first transition state in the aqueous cleavage of the Si-O bond of Si(OH)2-O in the ring Si(OH)2O(Si(OH)2O) (a cluster model of strained SiO2) by HF, 3 further explicit waters, etchant at 1 mol/L, associative path; at this point: Si-F forms and H transfer by ωB97M-V/SMD//B3LYP-D4 → Wiberg bond order between the central Si and the leaving O 0.62, IAO partial charge of the central Si 1.92 e, IAO charge q(O) of the leaving atom -1.06 e, WBI of the forming Si–F bond 0.15
pristine α-Al2O3(0001), etch step CF4(g) → CF2 (on 1 O) + 2 F (each on 1 Al) (CF4 breaking its C-F bond), 1.37 nm² cell by transition-state theory on RPBE//r2SCAN+rVV10 (remark: not checked against measurements) → log10 r (r in s⁻¹ per free site) from the gas phase at 1 Torr, 25 °C -30.3, log10 r (r in s⁻¹ per free site) from the gas phase at 1 Torr, 250 °C -16.4, log10 r (r in s⁻¹ per free site) from the gas phase at 1 Torr, 600 °C -8.8